PbSi₉ (I-4) by PET-OMat-S (machine-learned potential) → elastic stiffness coefficient c44 62.30 GPa, ν_H 0.230, polycrystalline longitudinal sound velocity 6.447 km s⁻¹, shear sound speed (polycrystalline) 3.818 km s⁻¹, θ_D from the mean sound velocity 449.7 K
PbNdV2O5 (P4/mmm) by PET-OMat-S (machine-learned potential) → elastic stiffness coefficient c44 26.97 GPa, ν_H 0.355, polycrystalline longitudinal sound velocity 4.765 km s⁻¹, shear sound speed (polycrystalline) 2.260 km s⁻¹, θ_D from the mean sound velocity 316.9 K
Cd₃Hg₃Se₂Te₄ (P3m1) by PET-MAD-S 1.6 (machine-learned potential) → elastic stiffness coefficient c44 11.49 GPa, ν_H 0.356, polycrystalline longitudinal sound velocity 2.944 km s⁻¹, shear sound speed (polycrystalline) 1.391 km s⁻¹, θ_D from the mean sound velocity 145.0 K
ordered NaCl₀.₅Br₀.₅ (R-3m), lattice parameters set to Ag₂ClBr values by SevenNet-0 (machine-learned potential) → elastic stiffness coefficient c44 17.71 GPa, ν_H 0.290, polycrystalline longitudinal sound velocity 4.154 km s⁻¹, shear sound speed (polycrystalline) 2.257 km s⁻¹, θ_D from the mean sound velocity 260.9 K
ordered CsBr₀.₅I₀.₅ (P4/mmm) by PET-OMAD-S (machine-learned potential) → elastic stiffness coefficient c44 2.44 GPa
ordered In₀.₄Ga₀.₆Sb (R3m) by SevenNet-l3i5 (machine-learned potential) → elastic stiffness coefficient c44 12.96 GPa
SrGa₂P₂ (P6₃/mmc) by vdW-DF-C09 → elastic stiffness coefficient c44 44.55 GPa, ν_H 0.215, polycrystalline longitudinal sound velocity 5.389 km s⁻¹, shear sound speed (polycrystalline) 3.248 km s⁻¹, θ_D from the mean sound velocity 379.9 K
TiNbCo₆ (P-6m2) by MACE-MPA-0 (machine-learned potential) → elastic stiffness coefficient c44 58.80 GPa, ν_H 0.330, polycrystalline longitudinal sound velocity 6.032 km s⁻¹, shear sound speed (polycrystalline) 3.035 km s⁻¹, θ_D from the mean sound velocity 441.8 K
Hf₃Nb₃SnSb (R3) by PET-OMat-S (machine-learned potential) → elastic stiffness coefficient c44 51.88 GPa, ν_H 0.365, polycrystalline longitudinal sound velocity 4.043 km s⁻¹, shear sound speed (polycrystalline) 1.865 km s⁻¹, θ_D from the mean sound velocity 229.6 K
ZrSiC₂ (P6₃mc) by PET-OMat-S (machine-learned potential) → elastic stiffness coefficient c44 36.22 GPa
InAlNSb (P3m1) by PET-OMat-S (machine-learned potential) → elastic stiffness coefficient c44 17.28 GPa, ν_H 0.367, polycrystalline longitudinal sound velocity 4.156 km s⁻¹, shear sound speed (polycrystalline) 1.903 km s⁻¹, θ_D from the mean sound velocity 227.2 K
ordered Sn₀.₅Ge₀.₂₅Si₀.₂₅O₂ (I-4) by PBEsol → elastic stiffness coefficient c44 37.89 GPa, ν_H 0.368, polycrystalline longitudinal sound velocity 6.561 km s⁻¹, shear sound speed (polycrystalline) 2.997 km s⁻¹, θ_D from the mean sound velocity 465.4 K
Pb4SnSe5 (I4/mmm) by GFN1-xTB (tight binding) → elastic stiffness coefficient c44 16.35 GPa
ordered Pb₃P₀.₅As₁.₅ (R-3m) by PBEsol → elastic stiffness coefficient c44 10.89 GPa
NbWAl10 (P312) by MACE-MPA-0 (machine-learned potential) → elastic stiffness coefficient c44 80.03 GPa
In2GaAlO6 (P-6m2) by MACE-MPA-0 (machine-learned potential) → elastic stiffness coefficient c44 99.54 GPa
CoCuAl₂ (P4/mmm) by PET-OMat-S (machine-learned potential) → elastic stiffness coefficient c44 111.3 GPa
NbAlC₂ (P4/mmm) by PET-OMat-S (machine-learned potential) → elastic stiffness coefficient c44 148.3 GPa, ν_H 0.220, polycrystalline longitudinal sound velocity 9.143 km s⁻¹, shear sound speed (polycrystalline) 5.478 km s⁻¹, θ_D from the mean sound velocity 817.5 K
ZrMoN₂ (P-6m2) by MACE-MPA-0 (machine-learned potential) → elastic stiffness coefficient c44 95.56 GPa, ν_H 0.332, polycrystalline longitudinal sound velocity 7.739 km s⁻¹, shear sound speed (polycrystalline) 3.885 km s⁻¹, θ_D from the mean sound velocity 579.3 K
Li6CoBi2 (P-62m) by PET-OMat-S (machine-learned potential) → elastic stiffness coefficient c44 7.32 GPa, ν_H 0.262, polycrystalline longitudinal sound velocity 2.974 km s⁻¹, shear sound speed (polycrystalline) 1.688 km s⁻¹, θ_D from the mean sound velocity 207.5 K
ordered Ga₀.₅Al₀.₅P (P-4m2) by PET-OMAD-S+D3(BJ) (machine-learned potential) → elastic stiffness coefficient c44 57.22 GPa
RuNiAl₂ (Fm-3m) by PBEsol → elastic stiffness coefficient c44 124.0 GPa, direction-averaged ω_p 4.943 eV, direction-averaged ρλ 12.59 10⁻¹⁶ Ω m², ν_H 0.296, polycrystalline longitudinal sound velocity 6.699 km s⁻¹, shear sound speed (polycrystalline) 3.607 km s⁻¹
HfTiSSe3 (P3m1) by PBE+D3(BJ) → elastic stiffness coefficient c44 16.87 GPa, ν_H 0.205
rocksalt hafnium(III) nitride (Fm-3m) by PBE → elastic stiffness coefficient c44 117.8 GPa, ν_H 0.257, polycrystalline longitudinal sound velocity 5.962 km s⁻¹, shear sound speed (polycrystalline) 3.410 km s⁻¹, θ_D from the mean sound velocity 495.9 K; vs measured: C44 150 GPa (rock salt), Poisson's ratio 0.25 (cubic), Debye temperature 291 K (NaCl type, 298 K, diffraction, X-ray Debye-Waller factors)
Hf₃Cu₄As₂ (P-62m) by PET-OMAD-S (machine-learned potential) → elastic stiffness coefficient c44 83.21 GPa, ν_H 0.326, polycrystalline longitudinal sound velocity 4.354 km s⁻¹, shear sound speed (polycrystalline) 2.211 km s⁻¹, θ_D from the mean sound velocity 298.5 K
Co₂PdSi₆ (P-3m1) by PET-OMat-S (machine-learned potential) → elastic stiffness coefficient c44 55.58 GPa
CuAl5 (R-3c) by EAM (force field) → elastic stiffness coefficient c44 27.40 GPa
Pb2MgSe3 (P-3m1) by PET-MAD-S 1.6 (machine-learned potential) → elastic stiffness coefficient c44 36.11 GPa, ν_H 0.287, polycrystalline longitudinal sound velocity 3.528 km s⁻¹, shear sound speed (polycrystalline) 1.927 km s⁻¹, θ_D from the mean sound velocity 214.8 K
BePbS₂ (P4/mmm) by PET-OMat-S (machine-learned potential) → elastic stiffness coefficient c44 24.93 GPa, ν_H 0.274, polycrystalline longitudinal sound velocity 4.371 km s⁻¹, shear sound speed (polycrystalline) 2.439 km s⁻¹, θ_D from the mean sound velocity 292.6 K
Al2NP (P3m1) by PBE (remark: doubtful: differences from other cells or methods may come from unequal k-meshes, smearings or other settings) → elastic stiffness coefficient c44 51.87 GPa
Al₆PAs₅ (P3m1) by GFN1-xTB (tight binding) → elastic stiffness coefficient c44 25.54 GPa, ν_H 0.312, empirical-model Hv 4.429 GPa, polycrystalline longitudinal sound velocity 5.437 km s⁻¹, shear sound speed (polycrystalline) 2.840 km s⁻¹, θ_D from the mean sound velocity 339.7 K
ZrHfInC (P-6m2) by PET-OMat-S (machine-learned potential) → elastic stiffness coefficient c44 66.04 GPa, ν_H 0.225, polycrystalline longitudinal sound velocity 4.940 km s⁻¹, shear sound speed (polycrystalline) 2.944 km s⁻¹, θ_D from the mean sound velocity 369.3 K